First-principles data

- Pt5Ni4Ag (P4/mmm): PBEsol computed bandgap energy 0.00 eV
- ZrMo2O8 (P-3m1), at 3 GPa: HSE06 computed bandgap energy 4.45 eV